We ran PBEsol on Cs2Mg2PAs [P4mm] and found that its bulk modulus is 22 GPa.
When InGa2NPAs [P1] is calculated with PET-MAD-S 1.6 (machine-learned potential), the bulk modulus is 87 GPa.
When NbVMo2 [F-43m] is calculated with HSE06, the bulk modulus is 243 GPa.
When CaAl2Se4 [I422] is calculated with PBEsol, the bulk modulus is 38 GPa.
When Lu3C [Immm] is calculated with HISS, the bulk modulus is 65 GPa.
We ran LDA on In2Al2AsSb3 [Pmm2] and found that its bulk modulus is 54 GPa.
We ran MACE-MPA-0+D3(BJ) (machine-learned potential) on Rb2BaCd2O4 [C2/m] and found that its bulk modulus is 42 GPa.
When Sn4S6TeSe [Pm] is calculated with rVV10, the bulk modulus is 33 GPa.
When Pb2SeS3 [Fmm2] is calculated with BEEF-vdW, the bulk modulus is 47 GPa.
We ran r2SCAN on SrVNiAs2 [I-4m2] and found that its bulk modulus is 70 GPa.
When In2Ga2S3Se [Cm] is calculated with rVV10, the bulk modulus is 31 GPa.
When Sr2Ga2Al2Te5S3 [P1] is calculated with PET-MAD-S 1.6 (machine-learned potential), the bulk modulus is 27 GPa.
We ran PBEsol on LiZrRuSb [F-43m] and found that its bulk modulus is 148 GPa.
When ErSc3In2N6 [P3m1] is calculated with PET-OMat-S (machine-learned potential), the bulk modulus is 178 GPa.
When Mg3GaN3 [P4/mmm] is calculated with PBEsol, the bulk modulus is 105 GPa.
We ran PET-OMat-S (machine-learned potential) on V6WGe [Pm-3] and found that its bulk modulus is 190 GPa.